Within TASK, substitutional nitrogen (N_O) with additional hydrogen near the a-Al2O3/a-InGaZnO4 heterointerface (2.5 Å from interface 1 on the amorphous InGaZnO4 side) (remark: one site in one model; the passivant doesn't stay bonded at the defect; includes a wider rearrangement of the stack; an unsure charge correction; the same calculation in HSE06 missed its lab check) is found to have a +6/0 CTL referenced to the VBM of amorphous InGaZnO4 of 1.01 eV. Within hybrid DFT (HSE06), extra O atom at an interstitial site near the amorphous HfO2/amorphous InGaZnO4 interface (on the a-InGaZnO4 side, 4.5 Å from interface 2, bonds: 2 O at charge +2, 1 In and 2 Zn at charge -2) (remark: one site in one model; the glass itself may hold the carrier; the defect moves or rebonds away from this site; not converged with the cell's size; its depth differs with its charge; this method missed its lab check) is found to have a 0/-2 CTL referenced to the VBM of amorphous InGaZnO4 of 1.77 eV, a trap depth below the conduction band of amorphous InGaZnO4, 0/-2 transition of 0.85 eV, a 0/-2 CTL referenced to the VBM of amorphous HfO2 of 1.22 eV and a trap depth below the conduction band of amorphous HfO2, 0/-2 transition of 4.33 eV. In on Si's site near the interface of amorphous SiO2 on amorphous InGaZnO4 (5.8 Å into the amorphous SiO2 from interface 2, at a site bonded to 4 O) was studied in TASK (remark: one site in one model; involves a charge at which the stack's own anions bond to each other; not converged with the cell's size; the same calculation in HSE06 missed its lab check), where its +2/+1 CTL referenced to the VBM of amorphous InGaZnO4 equals 0.16 eV and its +1/-1 CTL referenced to the VBM of amorphous InGaZnO4 equals 0.48 eV.